Computed values

[DFT (LDA)] Sr2Sc2O5 [C2/m]: electron band mass = 0.90 m₀
[DFT-r2SCAN] brownmillerite-type Sr2In2O5, -0.8% (100) biaxial strain: electron band mass = 0.32 m₀
[r²SCAN+D3(BJ)] H2GaCl5 [P1]: electron band mass = 0.86 m₀
[HSE06+D3(BJ)] C2H14F4O5SZr [P-1] (remark: doubtful): electron band mass = 9.14 m₀
[r²SCAN+D3(BJ)] Sb2SSe2 [P-3m1] (remark: doubtful: the gap is so narrow that the bands may be inverted): electron band mass = 0.13 m₀
[DFT-PBEsol] wurtzite ZnSe, uniaxial strain ∥ [11-20]: +3%, transverse dimensions constant: electron band mass = 0.09 m₀; vs measured: unstrained ZnSe (cubic, F-43m): electron mass 0.16 m_e
[DFT (LDA)] ordered Mg0.5Cd0.5O [P4/nmm]: electron band mass = 0.24 m₀
[DFT (LDA)] MgSn3C4N8 [R-3m]: electron band mass = 0.54 m₀
[TASK] TiSnPtS6 [R3] (remark: doubtful): electron band mass = 1.32 m₀
[DFT-PBEsol] Pb2ZnSn3S6 [C2/m] (remark: doubtful: the gap is so narrow that the bands may be inverted): electron band mass = 0.14 m₀
[SCAN] Al2SeS [Cm]: electron band mass = 0.48 m₀
[DFT-r2SCAN] theta-Al2O3: electron band mass = 0.39 m₀